Calculated properties

With DFT (r2SCAN), we obtain for tetragonal BaNi2As2 (I4/mmm) a spin polarization of the current (negative for minority spin) of 0.0 %.
Calculations on Ta2Te3 (C2/m) with DFT (r2SCAN) yield a spin polarization of the current (negative for minority spin) of 0.0 %, a min. plasma freq. over all directions of 1.34 eV, a maximum plasma frequency over all directions of 2.03 eV, a product of bulk resistivity and electron mean free path of 46.7 10⁻¹⁶ Ω m², a product of bulk resistivity and mean free path along the most favourable axis of 34.7 10⁻¹⁶ Ω m² and a ρλ figure of merit along the least favorable axis of 71.2 10⁻¹⁶ Ω m².
With DFT (r2SCAN), we obtain for Nb2Pd (P-3m1) a spin polarization of the current (negative for minority spin) of 0.0 %, a min. plasma freq. over all directions of 5.96 eV, a maximum plasma frequency over all directions of 7.14 eV, a mean ρλ of 5.8 10⁻¹⁶ Ω m², a product of bulk resistivity and mean free path along the most favourable axis of 4.7 10⁻¹⁶ Ω m² and a ρλ figure of merit along the least favorable axis of 6.7 10⁻¹⁶ Ω m².
With DFT (r2SCAN), we obtain for BaHf4Se8 (R-3m) a spin polarization of the current (negative for minority spin) of 0.0 %, a min. plasma freq. over all directions of 0.69 eV, a maximum plasma frequency over all directions of 3.40 eV, a product of bulk resistivity and electron mean free path of 33.6 10⁻¹⁶ Ω m², a product of bulk resistivity and mean free path along the most favourable axis of 22.9 10⁻¹⁶ Ω m² and a ρλ figure of merit along the least favorable axis of 486.3 10⁻¹⁶ Ω m².
With r2SCAN+rVV10, we obtain for Nb2CAs MAX phase a spin polarization of the current (negative for minority spin) of 0.0 %, a root mean square Fermi velocity of 6.74 10⁵ m/s, a min. plasma freq. over all directions of 4.85 eV, a product of bulk resistivity and electron mean free path of 12.7 10⁻¹⁶ Ω m², a product of bulk resistivity and mean free path along the most favourable axis of 10.7 10⁻¹⁶ Ω m² and a ρλ figure of merit along the least favorable axis of 14.0 10⁻¹⁶ Ω m².
Calculations on CuTh2Te6 (Pm) with r2SCAN+rVV10 yield a spin polarization of the current (negative for minority spin) of 0.0 %, a root mean square Fermi velocity of 12.93 10⁵ m/s, a min. plasma freq. over all directions of 0.25 eV, a product of bulk resistivity and electron mean free path of 43.9 10⁻¹⁶ Ω m², a product of bulk resistivity and mean free path along the most favourable axis of 14.7 10⁻¹⁶ Ω m² and an ω_p,max of 6.60 eV.
With r2SCAN+rVV10, we obtain for IrLuC (P4/mmm) a spin polarization of the current (negative for minority spin) of 0.0 %, a root mean square Fermi velocity of 8.35 10⁵ m/s, a min. plasma freq. over all directions of 4.21 eV, a product of bulk resistivity and electron mean free path of 9.3 10⁻¹⁶ Ω m², a product of bulk resistivity and mean free path along the most favourable axis of 4.4 10⁻¹⁶ Ω m² and a ρλ figure of merit along the least favorable axis of 21.1 10⁻¹⁶ Ω m².
With r2SCAN+rVV10, we obtain for IrMg2Lu2 (I4/mmm) a spin polarization of the current (negative for minority spin) of 21 %, a root mean square Fermi velocity of 5.95 10⁵ m/s, a min. plasma freq. over all directions of 3.83 eV, a product of bulk resistivity and electron mean free path of 16.7 10⁻¹⁶ Ω m², a product of bulk resistivity and mean free path along the most favourable axis of 15.9 10⁻¹⁶ Ω m² and a ρλ figure of merit along the least favorable axis of 18.6 10⁻¹⁶ Ω m².